Be2V2O7 (Pmn21), temperature: 300; Boltzmann equation in PET-MAD, on a structure that the potential relaxed and DFT didn't; MLIP-BTE ⟨κ_lat⟩ at 300 K 5.30 W/mK; phonon thermal conductivity in the direction of highest conductivity at 300 K from Boltzmann transport calculations with an ML potential 6.22 W/mK; min. principal κL (300 K, BTE, MLIP) 3.99 W/mK; MLIP-based Boltzmann-transport lattice thermal conductivity anisotropy (highest/lowest direction) at 300 K 1.56; Tr(κL)/3 of the isotope-pure crystal at 300 K from the phonon Boltzmann equation with an ML interatomic potential 5.30 W/mK; average phonon linewidth as a percentage of frequency at 300 K from a BTE calculation with a machine learning potential (MLP) 1.59 %
hexagonal ScGaO3 (P63cm, hexagonal); r2SCAN; crystal density 4.97 g/cm^3; energy relative to competing phases -1 meV atom⁻¹; cohesive energy (E_coh) 6.05 eV atom⁻¹
orthorhombic ZnZrN2 (Pmc21, orthorhombic); r2SCAN; crystal density 5.67 g/cm^3; cohesive energy (E_coh) 5.26 eV atom⁻¹
NbNi (Fd-3m); r2SCAN; crystal density 8.84 g/cm^3; energy relative to competing phases 88 meV atom⁻¹; cohesive energy (E_coh) 5.67 eV atom⁻¹; total density of states (TDOS) at EF 0.94 per eV per atom
trigonal GeAsH (P3m1, trigonal); r2SCAN+rVV10; bulk modulus K 26 GPa
tetragonal LiHg2GaSe4 (I-42m, tetragonal); HSE06+D3; total magnetic moment per atom 0.00 Bohr magnetons per atom
monoclinic Dy6ReO12 (P21/c, monoclinic); PBEsol; G-modulus 64 GPa; modulus of elasticity 167 GPa
TlIn7S8 (R3m); an independent-particle absorption spectrum (r2SCAN+rVV10, shifted to HSE06's gap); computed offset of the absorption edge above Eg 0.07 eV; birefringence Δn at 589 nm 0.213; index of refraction at 589 nm 2.83
Rb2LiSbF6 (Fm-3m); rev-vdW-DF2; ΔHf -2.74 eV atom⁻¹
Pt5Ga3 (Cmmm); r2SCAN; crystal density 16.53 g/cm^3; energy relative to competing phases 25 meV atom⁻¹; cohesive energy (E_coh) 5.18 eV atom⁻¹; total density of states (TDOS) at EF 0.34 per eV per atom
rhombohedral Hf4TaMo7 (R-3m, rhombohedral); r2SCAN; volume per atom 18.1 A^3/atom
tetragonal Sc4Hf2Tc3Al3 (P4/mmm, tetragonal); r2SCAN; crystal density 6.94 g/cm^3; energy relative to competing phases 43 meV atom⁻¹; cohesive energy (E_coh) 5.32 eV atom⁻¹; total density of states (TDOS) at EF 0.71 per eV per atom
cubic CsAu (cesium auride) (Fm-3m, cubic); r2SCAN with independent particles and HSE06's gap; polarization-dependent absorption edge shift 0.00 eV; ion-clamped dielectric constant within the independent-particle approximation (IPA) 4.36; maximum theoretical power conversion efficiency (PCE) of a solar absorber layer 500 nm thick 12.4 %; linear absorption coefficient at a wavelength of 589 nm 0.00 per μm
tetragonal Pt2Cu5Be5 (P4/nmm, tetragonal); r2SCAN; ΔHf -0.33 eV atom⁻¹
hexagonal BaSn3 (P63/mmc, hexagonal); r2SCAN; crystal density 6.34 g/cm^3; cohesive energy (E_coh) 3.45 eV atom⁻¹; total density of states (TDOS) at EF 0.403 per eV per atom
trigonal BeSc4SiS3 (P3m1, trigonal); r2SCAN; volume per atom 16.8 A^3/atom
hexagonal Y3AlSi5(10-10) (P-62m, hexagonal); PBEsol; work function 3.97 eV
Fe3AlSn2 (P6/mmm); r2SCAN; volume per atom 17.1 A^3/atom
half-Heusler NbIrSn; r2SCAN; crystal density 11.24 g/cm^3; energy relative to competing phases -241 meV atom⁻¹; cohesive energy (E_coh) 6.26 eV atom⁻¹
rhombohedral GaAlO2 (R-3m, rhombohedral); r2SCAN; G-modulus 134 GPa; modulus of elasticity 320 GPa
monoclinic Np3O8 (trineptunium octoxide) (Pm, monoclinic); r2SCAN; volume per atom 15.0 A^3/atom
trigonal ScTa2S6 (P-31m, trigonal); r2SCAN+rVV10; volume per atom 20.5 A^3/atom
orthorhombic CsPdTe (Pnma, orthorhombic); PBEsol; G-modulus 9 GPa; modulus of elasticity 23 GPa
orthorhombic Nb8AuIn (Cmmm, orthorhombic); r2SCAN; G-modulus 30 GPa; modulus of elasticity 86 GPa